Simulation summary

HISS run on O-vacancy defect in a-InGaZnO4 cooled at 270 K ps⁻¹, Fermi level at the conduction band minimum, against ½O2 (remark: a learned potential made the glass; not checked against measurements) finished: formation energy spread (1σ) over sites at charge +2 = 0.79 eV